* CsTaWO6 (Imma): r²SCAN shifted to the HSE06 gap n (E ∥ a, λ = 589 nm) 2.20, n (E ∥ b, λ = 589 nm) 2.22, c-axis refractive index at 589 nm 2.21
* Be$_2$Ag$_2$NaF$_7$ (R32): r²SCAN shifted to the HSE06 gap ordinary refractive index at 589 nm 1.55, c-axis refractive index at 589 nm 1.52
* UAg$_2$Rb$_2$S$_4$ (C2/m): r²SCAN+rVV10 shifted to the HSE06 gap index of refraction at 589 nm almost perpendicular to the ab-plane 2.21, refractive index at 589 nm in a direction 7° from the a axis 2.43, n (E ∥ b, λ = 589 nm) 2.46
* MnSe$_2$O$_5$ (Pbcn): r²SCAN+U shifted to the HSE06 gap n (E ∥ a, λ = 589 nm) 2.00, n (E ∥ b, λ = 589 nm) 2.04, c-axis refractive index at 589 nm 1.93
* Fe$_4$B$_6$O$_{12}$S (Cm): r²SCAN+U shifted to the HSE06 gap principal index of refraction at λ = 589 nm with vibration direction 53° from c 1.85, 589 nm refractive index along an indicatrix axis inclined at 28° to b 1.86, refractive index at 589 nm in a direction 34° from the a axis 1.87
* NbCrF$_6$ (I4/mmm): r²SCAN+U shifted to the HSE06 gap ordinary refractive index at 589 nm 1.51, c-axis refractive index at 589 nm 1.55
* InScZnTe$_3$ (P2$_1$/m): r²SCAN+rVV10 shifted to the HSE06 gap refractive index at 589 nm in a direction 14° from the a axis 3.92, principal index of refraction at λ = 589 nm with vibration direction 33° from c 4.14, n (E ∥ b, λ = 589 nm) 4.67
* ZnCa$_2$BaS$_4$ (Cmcm): r²SCAN shifted to the HSE06 gap n (E ∥ a, λ = 589 nm) 2.28, n (E ∥ b, λ = 589 nm) 2.27, c-axis refractive index at 589 nm 2.25